Simulation summary

With HSE, we obtain for wurtzite AlN with Zn on 16.7% of the cation sites and Si on 16.7% of the cation sites (stress-free, one quasi-random Al32Zn8Si8N48 cell) a static k value perpendicular to the c-axis at fixed strain of 8.45 and a κ_33 (static, fixed strain) of 9.64.
With GGA-PBEsol, we obtain for wurtzite AlN co-doped with Ca (8.33% of cation sites) and Si (8.33% of cation sites) (zero stress, one Al₄₀Ca₄Si₄N₄₈ special quasirandom structure (SQS)) a static k value perpendicular to the c-axis at fixed strain of 8.93 and a κ_33 (static, fixed strain) of 10.65.
With r2SCAN+rVV10, we obtain for wurtzite AlN co-doped with Ca (8.33% of cation sites) and Zr (8.33% of cation sites) ((0001) growth plane, -2% biaxial strain, disorder represented by a single quasi-random Al₄₀Ca₄Zr₄N₄₈ supercell) (remark: not checked against measurements) a static k value perpendicular to the c-axis at fixed strain of 8.81 and a κ_33 (static, fixed strain) of 10.77.
With r²SCAN, we obtain for wurtzite AlN with B on 25% of the cation sites (stress-free, one quasi-random Al36B12N48 cell) a static k value perpendicular to the c-axis at fixed strain of 8.85 and a κ_33 (static, fixed strain) of 11.56.
Calculations on Gd-substituted wurtzite GaN (8.33% cation-site substitution) ((0001) growth plane, 0% biaxial strain, disorder represented by a single quasi-random Ga₄₄Gd₄N₄₈ supercell) with DFT-LDA (remark: not checked against measurements) yield a static k value perpendicular to the c-axis at fixed strain of 10.41 and a κ_33 (static, fixed strain) of 11.83.
With GGA-PBEsol, we obtain for wz-GaN with Si and compensating vacancies on 18.8% and 6.25% of the cation lattice sites, respectively (zero stress, one Ga₃₆Si₉N₄₈ special quasirandom structure (SQS)) (remark: not checked against measurements) a static k value perpendicular to the c-axis at fixed strain of 9.97 and a κ_33 (static, fixed strain) of 11.12.
Calculations on wurtzite GaN with Sc on 16.7% of the cation sites, with the dopants filling adjacent basal planes in turn (stress-free, Ga40Sc8N48 cell) with r²SCAN (remark: not checked against measurements) yield a static k value perpendicular to the c-axis at fixed strain of 10.37 and a κ_33 (static, fixed strain) of 11.23.
Calculations on Y-substituted wurtzite Al₀.₆₇Sc₀.₃₃N (8.33% cation-site substitution) ((0001) growth plane, +1% biaxial strain, disorder represented by a single quasi-random Al₂₈Sc₁₆Y₄N₄₈ supercell) with r²SCAN (remark: not checked against measurements) yield a static k value perpendicular to the c-axis at fixed strain of 10.26 and a κ_33 (static, fixed strain) of 14.80.